Computed values

According to r²SCAN+rVV10, MoOCl4 adsorbed on the clean Si-Co-Si-terminated CoSi2(111) surface (molecular adsorption, coverage 0.91 nm⁻²) (remark: partly dissociated, with a bond stretched by over 18%; at best metastable, as a reacted form is lower in r2SCAN+rVV10) has a surface preparation energy (distortion to the adsorption geometry) of 0.50 eV, a ΔE_def of the adsorbate of 4.57 eV, an adsorbate-slab interaction energy, excluding deformation energies of -8.37 eV, a ΔE_c,nl on adsorption (nonlocal dispersion term) of -0.67 eV, a ΔE_ZPE on adsorption of 0.00 eV and a highest harmonic ν̃ of the adsorbate of 769 cm-1.
According to HSE06, a Tc-on-In substitution in bixbyite In2O3 (Ia-3, cubic) (charge +1, spin 3/2, on the In site with 6 O at a mean 2.18 Å, about S6 symmetry, nucleus: O with 1 Tc at 2.04 Å and 3 In at 2.19 to 2.27 Å, 2.04 Å from the atom with the most spin, mean of 6 alike) has a ¹⁷O isotropic hyperfine coupling constant of -0.13 MHz, a ¹⁷O anisotropic hfi parameter (A∥ − a)/2 of 2.05 MHz, an eQV_zz/h at the ¹⁷O nucleus of -2.33 MHz, an asymmetry of the EFG tensor of 0.72, an integrated spin magnetization in the atom's Voronoi volume of 0.062 electrons and a p-projected spin magnetization within the atom's PAW sphere of 0.020 electrons.
According to rev-vdW-DF2, the reaction NiCp(NO)* → Ni(cyclo[CCHCHCHCH])(NO)* + H* on Ni/Si-terminated NiSi(010) (axes b < a < c) has a d_TS(C-H), breaking bond of 1.52 Å, a magnitude of the imaginary frequency at the transition state in the rigid-slab approximation of 1339 cm-1, a net atomic Bader charges summed over the adsorbate in the transition state of -2.28 e and a ΔZPE‡ (forward) of -0.21 eV.
At the HSE06 level, the Sr–C complex (Sr_Zr–C_O) in monoclinic ZrO2 (charge +1, spin 1/2, on the O site with 3 Zr at a mean 2.09 Å, about C1 symmetry, nucleus: Sr with 6 O at 2.31 to 2.44 Å and 1 C at 2.54 Å, part of the defect, 2.54 Å from the atom with the most spin) (remark: this charge is never the stable one; the isotropic part lacks core polarization) shows a strontium-87 Fermi-contact hyperfine coupling of 2.30 MHz and a ⁸⁷Sr anisotropic hyperfine coupling b (A∥ = a + 2b) of -0.96 MHz.
According to HSE06 at r²SCAN's lattice, C on O's site next to La on Hf's site in monoclinic HfO2 (P21/c) (charge -1, at a 4-fold site of O, C1 symmetry, local vibrational mode: the only one, an asymmetric Hf-C-Hf stretch) (remark: its lab check passed, but had no case like this) has a harmonic frequency of 887 cm-1.
At the HSE06-D3(BJ)//r²SCAN+rVV10 level, the etch step H2O2(g) → H2O (near the surface, with no covalent bond to it) + O (on the site's own Si and its neighbour Si), with the surface's Si-Si parted (the first reaction of H2O2 near the Si-Si back bond of (*Si)(*SiH)SiF2; once the site has reacted with 1 HF) on H-Si(110) surface with each top Si atom singly terminated (simulation box with 1.25 nm² in-plane area) (remark: r2SCAN+rVV10 missed its lab check on barriers; another bond may react more easily) shows an activation energy E_a with respect to the adsorbed reactant state of 0.63 eV, a TS energy relative to isolated reactants of 0.35 eV and a reverse barrier of 5.82 eV.
According to rev-vdW-DF2, H atom transfer from adsorbed AlH(CH3)2Cl to the Al-terminated NiAl(100) surface, leaving Al(CH3)2Cl* (remark: this method puts whole depositions too far uphill; a bond is so stretched that an adsorbate may be little more than its pieces) has a reaction energy relative to isolated adsorbed species, without coadsorbate interactions of -0.09 eV.
According to HSE06, the Sn–Cu complex (Sn_Zn–Cu_Zn) in zincite (ZnO) (charge +2, spin 1/2, about C1 symmetry, nucleus: O with 1 Sn at 1.95 Å, 2 Zn at 2.04 Å and 1 Cu at 2.30 Å, 2.3 Å from the atom with the most spin) has a ¹⁷O isotropic hyperfine coupling constant of 2.60 MHz, a ¹⁷O anisotropic hfi parameter (A∥ − a)/2 of -0.62 MHz, an eQV_zz/h at the ¹⁷O nucleus of -4.60 MHz, an asymmetry of the EFG tensor of 0.41, an integrated spin magnetization in the atom's Voronoi volume of -0.001 electrons and a p-projected spin magnetization within the atom's PAW sphere of 0.001 electrons.
At the r²SCAN+rVV10 on r²SCAN geometries level, an extra Ru atom in amorphous CaMgSi2O6 (charge +2, mean over cells) (remark: not checked against measurements; a learned potential made the glass; a lower path may be missing) shows a barrier for 10 Å migration out of its deepest site of 2.63 eV.
According to DD-RSH-CAM, a Pt-on-Zn substitution in cubic Zn7MgSe8 (F-43m, cubic) (ordered compound, not a random alloy, Wyckoff site 4b, 4 × Se at d_avg = 2.47 Å) has a ZPL for capture of a valence-band hole (initial charge state -1) of 1.97 eV, a relaxation energy E_rel (hole capture, initial charge -1) of 0.23 eV, an average vibrational quantum for hole capture by a center of charge -1 of 24 meV, a Huang–Rhys factor S (lower bound, hole capture, q = -1) of 9.8, a classical barrier for nonradiative hole capture in charge state -1 of 3.25 eV and a PL band maximum ħω_max for radiative capture of a VBM hole in charge state -1 of 1.74 eV.
At the r²SCAN on HSE06 geometries level, the O–W complex (O_i–W_Hf) in ZrHfO4 (Pc, monoclinic) (polar orthorhombic phase, Hf and Zr in alternate (001) planes, charge -2, spin 1, about C1 symmetry, nucleus: O with 3 Zr at 2.07 to 2.87 Å, 1 Hf at 2.08 Å and 2 O at 2.29 to 2.37 Å, part of the defect, 3.17 Å from the atom with the most spin) shows an eQV_zz/h at the ¹⁷O nucleus of 1.77 MHz and an integrated spin magnetization in the atom's Voronoi volume of 0.005 electrons.
According to DD-r²SCAN + one-dimensional multiphonon theory with HSE06 coupling, Ca on Ga's site next to Mn on Ga's site in wurtzite GaN (P63mc) (net spin 3 μB at charge 0 and 4 μB at charge -1) (remark: from an extrapolated curve; other routes probably dominate; such values missed their lab check badly, and real capture can be far faster) has a hole capture cross-section σ_p at room temperature via direct multiphonon emission, defect charge q = -1 before capture of 7.6e-17 cm².
At the HSE06-D3(BJ)//r²SCAN+rVV10 level, the reaction MeOH → OMe* + H* (dissociative adsorption) on bare anatase TiO2(101) (simulation box cross-sectional area: 1.16 nm2) (remark: not checked against measurements) shows an adsorption energy E_ads of the reactant (negative = exothermic) of -1.10 eV and a ΔE_rxn (separated reactants → product) of -0.83 eV.
According to CCSD(T)//ωB97X-D3(BJ), the gas-phase dissociative ionization e⁻ + B(CH2Ph)Cl2 → B(CH2Ph)Cl⁺ (rearranged) + Cl + 2 e⁻ (remark: not checked against measurements) has a thermodynamic threshold energy at 0 K of 11.48 eV.
At the RPBE level, an adsorbed rhenium cluster of 5 atoms on the clean W-terminated WC(0001) surface (non-reacted adsorption configuration) (remark: the same calculation in r2SCAN+rVV10 missed its lab check) shows a flat-lying to heaped or upright conversion energy of 0.98 eV.
At the PBEsol + harmonic transition-state theory on rescaled r²SCAN geometries and vibrations level, interstitial B (B_i) diffusion in hexagonal AlTa2C (P6_3/mmc, hexagonal) (B on the C site with that C atom displaced, slowest direction, along [001]) (remark: not checked against measurements; the lowest interstitial has a host atom off its site, which may take a high barrier to reach; in the undisturbed crystal it would dissolve less, bind to vacancies more strongly and perhaps move faster; most of the impurity would be trapped at vacancies, so a measured diffusivity would be lower; reaching this path from the most stable site may cost more) shows a log10 of the diffusion coefficient in m²/s at 100 °C of -60.4, a log10 of the diffusion coefficient in m²/s at 400 °C of -36.1, a log10 of the diffusion coefficient in m²/s at 800 °C of -24.9, an Arrhenius activation energy E_a of diffusion at 400 °C of 4.04 eV and a log₁₀[D₀/(m² s⁻¹)] at 400 °C of -5.9.
According to r²SCAN, layered hexagonal (held flat) ZnO with Ga on 12.5% of the cation sites and compensating vacancies on 6.25% of the cation sites (stress-free, one quasi-random Zn39Ga6O48 cell) (remark: not checked against measurements) has an energy above the wurtzite phase of 74.8 meV per formula unit.
According to r²SCAN+rVV10//rev-vdW-DF2, the reaction Rh(EtCp)* → Rh* + (EtCp)* on Rh(100) (remark: the same calculation in rev-vdW-DF2 missed its lab check; DFT didn't follow the whole path) has a barrier height from the adsorbed reactant to the transition state of 0.95 eV.
According to r²SCAN, Co interstitial in a-AlN (total charge +2, E_F halfway between the band edges, sample mean over cells with the metal at each cell's lowest-energy site) (remark: not checked against measurements; a learned potential made the glass) has an incorporation energy with respect to bulk Co of 2.46 eV and a solution energy with a gas-phase Co atom as reference of -2.16 eV.
At the r²SCAN on HSE06 geometries level, Mo on Si's site in 3C-SiC (F-43m) (3C polytype, charge 0, spin 1, about Td symmetry, nucleus: C with 4 Si at 1.88 to 1.89 Å, 4.78 Å from the atom with the most spin, mean of 12 alike) (remark: in a test radical the isotropic part was over 25% off the all-electron value) shows a carbon-13 contact hyperfine coupling of 2.35 MHz and a dipolar ¹³C hyperfine coupling constant T (A∥ = a_iso + 2T) of 0.27 MHz.
According to r²SCAN+rVV10, a shorted capacitor of wurtzite ZnO (0001) between N-ended ZrN(111) electrodes (8 cation planes thick, rock-salt ZrN strained to fit the film, abrupt single-domain model, planes counted from the interface that the polarization points away from) (remark: not checked against measurements) has a cation–anion polar displacement along the film normal in cation plane 1 of 0.55 Å, a cation–anion polar displacement along the film normal in cation plane 2 of 0.58 Å, a cation–anion polar displacement along the film normal in cation plane 3 of 0.59 Å, a cation–anion polar displacement along the film normal in cation plane 4 of 0.59 Å, a cation–anion polar displacement along the film normal in cation plane 5 of 0.59 Å and a cation–anion polar displacement along the film normal in cation plane 6 of 0.59 Å.
At the ωB97M-V/C-PCM//B3LYP-D4 level, H2O + Zn(OH)(TeH)(H2O)2 → Zn(OH)2(H2O)2 + TeH2 (in water) (undissociated species, c = 1 mol/L, pure H2O as implicit solvent only) (remark: checked against only a few measurements) shows a Gibbs free energy of reaction at 25 °C of 78.6 kJ mol⁻¹.
At the DD-PBE0 on HSE06 geometries level, a Ca-on-Ga substitution in monoclinic Ga2O3 (charge 0, spin 1/2, on the Ga site with 6 O at a mean 2.00 Å, about C1 symmetry, nucleus: Ga with 6 O at 1.94 to 2.08 Å, 4.41 Å from the atom with the most spin) shows a C_Q(⁶⁹Ga) of 11.9 MHz and an integrated spin magnetization in the atom's Voronoi volume of 0.000 electrons.
According to RPBE//r²SCAN+rVV10, the reaction I(g) → I(surface) on initially clean ZrN(100) after adsorption of 2.4 I atoms per nm² (periodic surface cell, 0.84 nm² in area) (remark: not checked against measurements) has a ΔE_r averaged over coverage from 0 to this value of -2.95 eV.
At the HSE06 level, the Be–Be complex (Be_C–Be_C) in cubic C (Fd-3m, cubic) (charge +1, spin 1/2, about Cs symmetry, nucleus: C with 3 C at 1.50 to 1.53 Å and 1 Be at 1.86 Å, 2.71 Å from the atom with the most spin, mean of 2 alike) shows a carbon-13 contact hyperfine coupling of 38.2 MHz, a dipolar ¹³C hyperfine coupling constant T (A∥ = a_iso + 2T) of 14.1 MHz, an integrated spin magnetization in the atom's Voronoi volume of 0.119 electrons, a s contribution to the site's PAW-sphere spin magnetisation of 0.008 electrons and a p-projected spin magnetization within the atom's PAW sphere of 0.075 electrons.
According to DD-r²SCAN, Ca on La's site next to Mg on Al's site in rhombohedral LaAlO3 (R-3c) (in its lowest form at each charge) (remark: rough, as the host's stress is far from linear; the pair may not be bound; not checked against measurements) has an algebraically smallest eigenvalue of P_ij, the elastic dipole tensor, in the -2 charge state with E_F at the valence-band edge (positive if the crystal expands) of 7.3 eV, an intermediate principal component of the defect elastic dipole in charge state -2, Fermi energy at the valence-band maximum, positive for a defect that expands the host of 7.7 eV and a maximum principal elastic dipole, charge -2, E_F − E_VBM = 0 (positive for expansion) of 7.7 eV.
At the HSE06 level, a Co-on-La substitution in A-type La2O3 (charge +1, spin 5/2, about C3v symmetry, nucleus: La with 7 O at 2.36 to 2.67 Å, 3.99 Å from the atom with the most spin, mean of 6 alike) (remark: hardly checked against measurements for such a metal; the isotropic part lacks core polarization) shows an eigenvalue of the ¹³⁹La hyperfine interaction tensor with the smallest absolute value of 2.05 MHz, a principal ¹³⁹La hyperfine coupling of second-largest magnitude of 2.26 MHz and an eigenvalue of the ¹³⁹La hyperfine interaction tensor with the largest absolute value of 4.82 MHz.
At the ωB97M-V/SMD//B3LYP-D4 level, the aqueous Zr–O cleavage intermediate of Zr(OH)3-OZr(OH)3 (cluster model for ZrO2) with F⁻ as the attacking species (no further explicit waters, etchant at 1 mol/L, a path on which the metal first binds the new group; at this point: with the bond whole and a new group other than water on the metal) shows a Zr-O Wiberg bond order (bond to the leaving group) of 0.80, an IAO atomic charge at the Zr centre of 1.77 e, a q_IAO(leaving O) of -0.86 e and a Wiberg index of the Zr–F bond just formed of 0.59.
At the r²SCAN level, an O atom (bonded to 3 In; 3.43 Å from the defect) at an O vacancy (charge +2; the missing O was bonded to 1 In, 2 Ga and 1 Zn; nearest metals In at 2.3 Å, Zn at 2.4 Å, Ga at 2.6 Å, Ga at 2.7 Å and Ga at 3.1 Å) in amorphous InGaZnO_x (In/Ga/Zn molar ratio 3/2/1) (remark: such values missed their lab check; a learned potential made the glass) shows a ¹⁷O quadrupolar coupling constant C_Q of 5.30 MHz and an asymmetry η_Q of the quadrupole coupling tensor of 0.47.
According to rev-vdW-DF2//r²SCAN+rVV10, SiH2Cl2 adsorbed on chlorinated α-Al2O3(0001), with 5.1 terminal Cl and 5.1 bridging OH per nm² (coverage 0.73 per nm², intact) (remark: not checked against measurements) has an E_slab+ads − E_slab − E_ads,free of -0.18 eV.
According to harmonic transition-state theory on rev-vdW-DF2, the reaction AlI* → Al* + I* on Al/Cu-terminated η2-CuAl(001) (axes b < c < a) (remark: this method missed its lab check on barriers) has a log10 of the forward rate constant in s⁻¹ at 200 °C of 10.7, a log10 of the forward rate constant in s⁻¹ at 300 °C of 11.0, a log10 of the forward rate constant in s⁻¹ at 400 °C of 11.2, a 300 °C reverse rate constant per site at unit coverages, log10(k/s⁻¹) of 9.8 and a log10 γ at 300 °C, γ = reaction probability per gas-surface collision of 0.0.
According to RPBE + transition-state theory with a kT/h prefactor, Si-O• near SiO2/Si(001) (model 3) (5.3 Å into the amorphous SiO2 from interface 1, total charge 0, reaction: O-H + H′2 → O-H′ + HH′) (remark: one path at one site in one model; the same calculation in HSE06 missed its lab check) has a log10 of the ZPE-corrected forward rate constant in s⁻¹ at 125 °C of -19.3 and a log10 of the ZPE-corrected forward rate constant in s⁻¹ at 400 °C of -5.9.